DFT results

We ran r2SCAN on HSE06 geometries on Ni_Al in wurtzite AlN (space group P6₃mc) (charge +1, spin 1, about C3v symmetry, nucleus: N with 4 Al at 1.88 to 1.90 Å, 4.78 Å from the atom with the most spin, mean of 6 alike) (remark: may be spin-contaminated) and found that its ¹⁴N nuclear quadrupole coupling constant is 0.09 MHz and its site spin magnetisation (Voronoi-cell integration) is 0.014 electrons.

When a Si dangling bond (backed by three C) with added OH near the interface of nitrided SiO2 on the polar faces of 4H-SiC (d = 0.7 Å into 4H-SiC, interface 1, 4H-SiC (0001) (Si face)/nitrided SiO₂) is calculated with HISS (remark: one site in one model; the site was built around H, so may be tight; a lower structure may be missing; its depth differs with its charge; not checked against measurements), the passivation reaction energy (negative if exothermic) exchanging atoms with O2 molecules and H2 molecules (Fermi level at mid-gap of 4H-SiC) is -5.21 eV and the ΔE_pass for H₂O → 1/2 H₂ passivation (exothermic < 0), E_F at midgap of 4H-SiC is -2.45 eV.

We ran HSE06 on r2SCAN geometries on an In atom (bonded to 7 O; 3.26 Å from the defect) at interstitial H (charge -1; as a hydroxyl; nearest metals Zn at 2.4 Å, Zn at 2.5 Å, In at 2.7 Å, In at 2.9 Å and In at 3.0 Å) in amorphous InGaZnO_x (In/Ga/Zn molar ratio 2/1/2) (remark: such values missed their lab check, which had only other elements; a learned potential made the glass; it may ionize in a larger cell; metals trap two of the electrons, and in HSE06 such forms are almost never as stable as charge +1; includes a lasting rearrangement of the glass) and found that its ¹¹⁵In quadrupolar coupling constant C_Q is -137 MHz.

We ran HSE06 ΔSCF on r2SCAN geometries on an In atom (with a share of the trapped electrons; neighbours O at 2.23, 2.24, 2.25, 2.25 and 2.46 Å; nearest metal Ga at 2.57 Å; 3.62 Å from the defect) at interstitial H (charge -1; as a hydroxyl; nearest metals Ga at 2.3 Å, Zn at 2.4 Å, Zn at 2.7 Å, In at 2.8 Å and Ga at 2.8 Å) in amorphous InGaZnO_x (In/Ga/Zn molar ratio 1/3/2) (remark: not checked against measurements; a learned potential made the glass; metals trap two of the electrons, and in HSE06 such forms are almost never as stable as charge +1; includes a lasting rearrangement of the glass; without the cell's charged background, about 0.2 eV higher per unit of positive charge) and found that its core-electron binding energy shift ΔCEBE of In 3d from the In mean in the defect-free film is -0.04 eV.

When MoF₅ adsorbed on Si-precovered Mo(110) with 10.7 Si atoms per nm² (slab cell with a surface area of 1.12 nm²) is calculated with optB88-vdW//rev-vdW-DF2 (remark: the same calculation in rev-vdW-DF2 missed its lab check on clean surfaces; a ligand has nearly left the adsorbed molecule; an adsorbed state may be short-lived; it may split as it lands), the weakening of adsorption relative to the clean surface (positive if weaker) is 1.53 eV.

When a bilayer of H-WSTe (Te-W-S from the bottom) on H-WSTe (S-W-Te from the bottom) midway between AbA BcB and AbA CaC stacking (site order: bottom to top, uppercase = anion) is calculated with LDA (remark: not checked against measurements), the stacking energy relative to AbA BcB is 16.00 meV per unit cell and the interlayer gap Δz between the interfacial atomic planes is 3.669 angstrom.

When CdS (space group F4̄3m) (under (111)[11̄0] shear, all other stress components relaxed) is calculated with r²SCAN, the true shear stress at a shear strain of 38.5% is 2.12 GPa.

We ran rev-vdW-DF2//r2SCAN+rVV10 on the ligand transfer F* + SiHCl(CH3)2 → Cl* + SiHF(CH3)2, which hands Cl to a top Pb atom (originally bonded to 7 F) on β-PbF2(111) (1.35 nm² cell) (remark: r2SCAN+rVV10 missed its lab check on barriers) and found that its ΔE‡ relative to the adsorbed state is 0.48 eV and its E_TS − E_separated reactants is 0.11 eV.

We ran LAK on r2SCAN geometries on a Ga atom (bonded to 4 O; 2.70 Å from the defect) at interstitial H (charge -1; as H on metal; nearest metals Ga at 1.6 Å, Ga at 2.7 Å, Zn at 2.8 Å, Zn at 3.0 Å and Ga at 3.0 Å) in amorphous oxide of Ga and Zn in the atomic ratio 2:1 (remark: such values missed their lab check; a learned potential made the glass; usually not the lowest form at this charge; includes a lasting rearrangement of the glass) and found that its ⁷¹Ga QCC (C_Q) is 30.7 MHz.

When a neutral Al atom on C's site in diamond(001)-2×1-H (in-plane supercell area 1.01 nm²) is calculated with r2SCAN+rVV10 (remark: includes a rearrangement of the surface), the Al Bader charge, top atomic layer is 2.31 e and the Bader charge of the Al atom (in the third atomic layer (under a dimer row)) is 2.43 e.

When the reaction O-Hf(NEtMe)3* + H2O → O-Hf(NEtMe)2(OH)* + HNEtMe (co-reactant's ligand exchange; following O-H* + Hf(NEtMe)4 → O-Hf(NEtMe)3* + HNEtMe; the grafted Hf is bonded to two O and one OH of the surface) on amorphous HfO2 with 6.7 OH per nm² (1.19 nm² cell) is calculated with rev-vdW-DF2//r2SCAN+rVV10 (remark: not checked against measurements; one patch of a glass that a learned potential made; the reference surface relaxed to a lower form), the binding energy before reaction (negative if bound) is -0.72 eV, the reaction energy from separated reactants to separated products is -0.51 eV, the energy of the separated products relative to the separated reactants, at the best site found is -0.63 eV, the reaction energy from separated reactants to adsorbed products, before desorption is -1.00 eV and the energy of desorption of the gaseous product is 0.50 eV.

When the Zr_Ga–Oᵢ pair in beta-Ga₂O₃ (charge 0, spin 1/2, on the Ga site with 6 O at a mean 2.00 Å, about C1 symmetry, nucleus: O with 3 Ga at 1.81 to 1.97 Å, 4.41 Å from the atom with the most spin) is calculated with r2SCAN on HSE06 geometries (remark: this charge is never the stable one), the C_Q(¹⁷O) is 6.31 MHz and the site spin magnetisation (Voronoi-cell integration) is 0.031 electrons.

When Er-doped, O-deficient tetragonal ZrO₂ (P42/nmc) with Er on 6.25% of cation sites and compensating vacancies on 1.56% of O sites (lattice-matched to the polar phase's (111) plane under -2% biaxial strain, own minimum-energy orientation, cation disorder from a single Zr₃₀Er₂O₆₃ SQS) is calculated with PBEsol (remark: the same calculation in r2SCAN+rVV10 missed its lab check), the energy relative to the polar orthorhombic Pca2_1 film is -17.1 meV per formula unit.

When substitutional Zn on the Ni site at the Σ3 (111)[11̄0] symmetric tilt grain boundary of CsCl-type NiAl (Ni substitutional site, 1.2 Å off the boundary plane, 1 solute/0.57 nm²) is calculated with r²SCAN (remark: not checked against measurements), the solute segregation energy, referenced to a substitutional site in bulk NiAl (negative values favour segregation) is -0.52 eV.

When the aqueous cleavage of the Si-As bond of SiH2(OH)-AsH2 (a cluster model of arsenic-doped silicon) by OH⁻ with N(CH3)4⁺ (3 additional explicit water molecules, 1 M preassociated etchant, associative pathway) is calculated with r2SCAN-D4/SMD//B3LYP-D4 (remark: this method missed its lab check), the ΔG of the reactant complex vs. separated reactants (25 °C) is -23.7 kJ/mol, the first transition-state free energy with respect to infinitely separated reactants (silicon–oxygen bond formation and hydrogen transfer, 25 °C) is 32.0 kJ/mol, the free energy of intermediate 1 (adduct) at 25 °C with respect to the separated reactants is -3.4 kJ/mol, the G(INT2) − G(separated reactants) at 25 °C (bond broken, new group on the center) is -40.8 kJ/mol, the ΔG(TS3, H transfer) vs. separated reactants at 25 °C is -40.0 kJ/mol and the ΔG_PC relative to isolated reactants (T = 25 °C) is -74.5 kJ/mol.

We ran TASK on r2SCAN+rVV10 geometries on an orthorhombic (Pca2_1) HfO₂(001) ferroelectric capacitor with W(110) electrodes at zero bias (8 cation planes thick, bcc W strained to fit the film, abrupt single-domain model, polarization counted from cubic fluorite, with 1/2 O added and 1/2 H added for each outermost cation at its top interface, at the top electrode) (remark: the same calculation in r2SCAN+rVV10 missed its lab check; includes any change in the interface's bonding) and found that its switching-induced shift of the electron injection barrier (P away from minus toward the electrode) is 0.03 eV.